Calculated properties

Formula & Space group & System & Functional & Magnetic-ion contribution to the states at the poorer edge of the DMFT gap (0 if there is no gap or a wide band sets it) [%] \\
\hline
Co3Si & Fm-3m & j: 0.2, double counting: fixed, bands: pbesol, kelvin: 600 & PBEsol+DMFT at 600 K with J = 0.2 eV and a fixed double counting & 0.00 \\
NbV2C2Se2 & P-3m1 & double counting: fixed, bands: pbesol, kelvin: 600 & PBEsol+DMFT at 600 K with a fixed double counting & 0.00 \\
AlB2-type MnB$_2$ & - & double counting: fixed, bands: r2scan, kelvin: 600 & r2SCAN+DMFT at 600 K with a fixed double counting & 0.00 \\
Sr$_2$NiRh$_2$ & P-3m1 & double counting: fixed, bands: pbesol, kelvin: 600 & PBEsol+DMFT at 600 K with a fixed double counting & 0.00 \\
MoCrAl$_2$Ge$_2$ & C2 & double counting: fixed, bands: pbesol, kelvin: 300 & PBEsol+DMFT at 300 K with a fixed double counting & 0.00 \\
MnTcO$_3$ & R3c & double counting: following, bands: pbesol, kelvin: 600 & PBEsol+DMFT at 600 K & 72 \\
Zr$_2$FeZn & Fm-3m & double counting: fixed, bands: pbesol, kelvin: 600 & PBEsol+DMFT at 600 K with a fixed double counting & 0.00 \\
ScHf2TiFe4Sn4 & Pm & j: 0.7, double counting: fixed, bands: r2scan, kelvin: 600 & r2SCAN+DMFT at 600 K with J = 0.7 eV and a fixed double counting & 0.00 \\